ZrTiTa2Si8 (C2), V substituting for Ta, 1 in 6 by DFT-r2SCAN -> a 3.567 Å, cell length b 14.06 Å, unit-cell edge length c 7.183 Å, average nearest-neighbor distance at the 10-coordinate dopant site 2.656 Å, relative change in volume per atom -0.928 %
chalcopyrite AgGaSe2 (I-42d) by DFT-HSE06 -> a 6.028 Å, unit-cell edge length c 11.06 Å; vs measured: a = 5.985, c = 10.9 Å (chalcopyrite, 298 K)
tetragonal CuBaTe<sub>2</sub> (P4/nmm, #129) by DFT-r2SCAN -> volume 31 Å³/atom
tetragonal UAsTe (P4/nmm, #129) by rVV10 -> D(E) averaged from about 0.4 eV below to about 0.4 eV above E<sub>F</sub> 1.590 states/eV per atom, spin polarisation near the Fermi level 80.28 %, maximum local spin moment 2.098 μ_B; vs measured: UAsTe (UGeTe type, I4/mmm): ordered moment = 1.6 μB (for U)
tetragonal In<sub>2</sub>CuAsS<sub>2</sub>(100) surface (I-4m2, #119), 8.1 Å film by DFT-HSE06 -> computed minimum direct energy gap 0.718 eV
MgHg2Zn2Te5 (Cm), neutral Zn-on-Hg antisite (site 1 of 2), 30-atom cell, from the pure elements by DFT-HSE06 (remark: doubtful: it includes the strain energy of another functional's geometry) -> formation energy E<sub>f</sub> -0.7 eV
rhombohedral PdPt<sub>2</sub>Si<sub>4</sub> (R-3m, #166), Ag-for-Pt substitution (AgPt), 1 in 8 by optB86b-vdW (remark: doubtful: it includes the strain energy of another functional's geometry) -> energy of substitution 2.5 eV
orthorhombic Ga<sub>2</sub>Pd<sub>8</sub>Ge (Immm, #71) by DFT-r2SCAN -> formation energy per atom -0.5 eV atom⁻¹
trigonal Pt<sub>3</sub>ZrSe<sub>5</sub>Te<sub>3</sub> (P3m1, #156), neutral missing Se atom (VSe) (site 1 of 5), 36-atom cell by r2SCAN+rVV10 -> D(E) averaged from about 0.4 eV below to about 0.4 eV above E<sub>F</sub> 0.330 states/eV per atom
Ba2TiTaO6 (Fm-3m), neutral Ti vacancy, 40-atom cell by DFT-PBEsol -> D(E) averaged from about 0.4 eV below to about 0.4 eV above E<sub>F</sub> 0.009 states/eV per atom
Ba5Mg (P4/mmm), (110) surface, 12.3 Å film by DFT-HSE06 -> computed E<sub>g</sub> 0.0 eV
GdTe2 (P4/nmm), (100) surface, 4.4 Å film by DFT-r2SCAN -> maximum local spin moment 6.794 μ_B